Computed values

With hybrid DFT (HSE06), we obtain for tetragonal ZrFePd2 [I4/mmm, tetragonal] a lowest ω_opt(Γ) (< 0 if imaginary) of 120.8 cm⁻¹.